formula	system	method	Hirshfeld charge on the Ir in the product [e]
oxidative addition of HBr to Ir(acac)(CO) to form IrH(acac)Br(CO) in the gas phase	acac: acetylacetonate	ωB97X-D3(BJ)	0.25
oxidative addition IrCl3(g) + N2H4(g) → Ir(NH2)2Cl3(g)	-	ωB97X-D3(BJ)	0.44